Crystal & Symmetry & System & Theory & Remark & Result \\
\hline
tetragonal W-Rh-Ni-Ag compound WRhNiAg & P4mm & - & HSE12s & - & density of states within about 0.2 eV of the Fermi energy 0.861 states/eV per atom; average Fermi velocity 3.951 10⁵ m/s \\
cubic Y-Pd-Ag compound Y2PdAg & Fm-3m & on the lattice of Sc2PdAg & AM05 & - & density of states within about 0.2 eV of the Fermi energy 0.748 states/eV per atom; average Fermi velocity 4.826 10⁵ m/s \\
tetragonal Ni-Cu compound Ni5Cu & P4/mmm & - & PBEsol & - & density of states within about 0.2 eV of the Fermi energy 1.512 states/eV per atom; spin polarization near the Fermi level -74.06 %; max. atomic spin moment ms 0.630 Bohr magnetons \\
orthorhombic Co-Ni-Cu compound CoNiCu3 & Imm2 & at 20 GPa & LDA & - & density of states within about 0.2 eV of the Fermi energy 0.951 states/eV per atom; spin polarization near the Fermi level -56.70 %; max. atomic spin moment ms 1.330 Bohr magnetons \\
tetragonal Nb-Au compound Nb8Au & I4/mmm & +2% biaxial strain in the (001) plane, other dimensions held & r²SCAN & - & density of states within about 0.2 eV of the Fermi energy 0.898 states/eV per atom; energy difference ΔE with respect to the unstrained lattice 17.56 meV atom⁻¹; mean in-plane stress σ∥ (positive = tensile) 7.392 GPa \\
tetragonal cesium tin telluride (CsSnTe2) & I4/mcm & - & PBEsol & - & density of states within about 0.2 eV of the Fermi energy 0.361 states/eV per atom \\
tetragonal Mn-Fe-Pt-Ni compound Mn3Fe3Pt2Ni2 & P4mm & at 3 GPa & GAM & - & density of states within about 0.2 eV of the Fermi energy 0.664 states/eV per atom; spin polarization near the Fermi level -36.33 %; max. atomic spin moment ms 3.774 Bohr magnetons \\
hexagonal Zr-Ru-Ga compound Zr6RuGa2 & P-62m & - & WC & - & density of states within about 0.2 eV of the Fermi energy 1.050 states/eV per atom \\
orthorhombic yttrium gallium aluminum silicide (Y2GaAl4Si) & Amm2 & +0.75% biaxial strain in the (001) plane & OFR2 & - & density of states within about 0.2 eV of the Fermi energy 0.245 states/eV per atom \\
orthorhombic rubidium bismuth hydride (RbBiH6) & Pmmm & at 2.5 GPa & rVV10 & - & density of states within about 0.2 eV of the Fermi energy 0.204 states/eV per atom \\
tetragonal neptunium platinum germanide (NpPt2Ge2) & I4/mmm & - & PBEsol & not the ground state & density of states within about 0.2 eV of the Fermi energy 1.866 states/eV per atom; spin polarization near the Fermi level 53.60 %; max. atomic spin moment ms 3.610 Bohr magnetons \\
rhombohedral Ti-Nb-Pb compound Ti3Nb3Pb2 & R32 & - & LDA & - & density of states within about 0.2 eV of the Fermi energy 1.542 states/eV per atom; max. atomic spin moment ms 0.000 Bohr magnetons \\
tetragonal Co-Cu-Al compound Co5CuAl4 & P4/mmm & at 2.5 GPa & PBEsol & - & density of states within about 0.2 eV of the Fermi energy 0.672 states/eV per atom; spin polarization near the Fermi level -35.92 %; max. atomic spin moment ms 0.362 Bohr magnetons \\
hexagonal Zr-Au-Al compound ZrAu2Al & P63/mmc & -2.4% biaxial strain in the (0001) plane & PBEsol & - & density of states within about 0.2 eV of the Fermi energy 0.554 states/eV per atom; energy difference ΔE with respect to the unstrained lattice 17.86 meV atom⁻¹; mean in-plane stress σ∥ (positive = tensile) -6.425 GPa \\
In5AsSb4 & R-3m & at 2 GPa & vdW-DF2 & - & density of states within about 0.2 eV of the Fermi energy 0.636 states/eV per atom \\
tetragonal Pd-Pt-Ni compound Pd2Pt3Ni2 & I4mm & - & r²SCAN & - & density of states within about 0.2 eV of the Fermi energy 1.163 states/eV per atom; spin polarization near the Fermi level -41.15 %; max. atomic spin moment ms 0.840 Bohr magnetons \\